Simulation summary

With HSE, we obtain for C replacing O neighboring N replacing O (CO–NO) in orthorhombic HfO₂ (hafnium oxide) (space group Pca2₁) (most stable geometry for each charge state) (remark: not checked against measurements) a minimum principal component of the elastic dipole tensor, charge state +3, Fermi level at the valence band maximum (positive for expansion) of 2.9 eV, an elastic dipole tensor, middle principal component, q = +3, EF at VBM, positive if the defect expands the lattice of 12.5 eV and a maximum principal elastic dipole, charge +3, EF − E_VBM = 0 (positive for expansion) of 15.1 eV.
With HSE, we obtain for Li on Mg's site next to Ti on Mg's site in MgO (space group Fm-3m) (in its lowest form at each charge) (remark: not checked against measurements) a minimum principal component of the elastic dipole tensor, charge state +1, Fermi level at the valence band maximum (positive for expansion) of -0.9 eV, an elastic dipole tensor, middle principal component, q = +1, EF at VBM, positive if the defect expands the lattice of -0.1 eV and a maximum principal elastic dipole, charge +1, EF − E_VBM = 0 (positive for expansion) of 0.5 eV.
With DD-r2SCAN, we obtain for Ca replacing Al neighboring Ge replacing Al (CaAl–GeAl) in wurtzite aluminum nitride (space group P6₃mc) (most stable geometry for each charge state) (remark: the pair may not be bound; not checked against measurements) a minimum principal component of the elastic dipole tensor, charge state -2, Fermi level at the valence band maximum (positive for expansion) of 22.7 eV, an elastic dipole tensor, middle principal component, q = -2, EF at VBM, positive if the defect expands the lattice of 33.7 eV and a maximum principal elastic dipole, charge -2, EF − E_VBM = 0 (positive for expansion) of 35.1 eV.
Calculations on a C-on-Si antisite neighboring Sc replacing Si (CSi–ScSi) in 4H-silicon carbide (most stable geometry for each charge state) with r²SCAN (remark: not checked against measurements) yield a minimum principal component of the elastic dipole tensor, charge state +1, Fermi level at the valence band maximum (positive for expansion) of -6.5 eV, an elastic dipole tensor, middle principal component, q = +1, EF at VBM, positive if the defect expands the lattice of -0.2 eV and a maximum principal elastic dipole, charge +1, EF − E_VBM = 0 (positive for expansion) of 6.4 eV.